At the r²SCAN ΔSCF on r²SCAN+rVV10 geometries level, an O atom (in CO; bonded to C) of the adsorbed product of the step W(CO)6 → W(CO)5* + CO* on bare Ru(0001) (coverage 0.99 per nm²) (remark: its lab check passed, but had no case like this; the product may have lower forms) shows an EB(O 1s) (EF = 0, calibrated to one experimental line) of 531.71 eV. According to harmonic transition-state theory on rev-vdW-DF2, the reaction Hf(CH3)2Cp2* → Hf(CH2)(CH3)Cp2* + H* on Si-terminated HfSi(210) (axes b < c < a) (remark: this method missed its lab check on barriers) has a log10 of the forward rate constant in s⁻¹ at 200 °C of 4.0, a log10 of the forward rate constant in s⁻¹ at 300 °C of 5.5, a log10 of the forward rate constant in s⁻¹ at 400 °C of 6.6, a log₁₀(k_−1/s⁻¹), reverse step, per site with θ = 1 for each reacting adsorbate, T = 300 °C of 2.6 and a log10 of the fraction of gas-phase collisions with the surface that lead to reaction at 300 °C of -1.8.